DFT results

| Crystal | Symmetry | experiment | Theory | Result |
|---|---|---|---|---|
| KBeP3O9 | P212121 | - | r2SCAN+rVV10 | D_calc 2.51 g cm⁻³; formation energy with respect to competing phases 2 meV atom⁻¹; cohesive energy (E_coh) 5.45 eV per atom |
| iridium silicide Ir3Si | I4/mcm | density 18.52 g/cm³ (SeTl type) | r2SCAN | D_calc 18.31 g cm⁻³; formation energy with respect to competing phases 29 meV atom⁻¹; cohesive energy (E_coh) 6.91 eV per atom; DOS(E_F) 0.58 per eV per atom |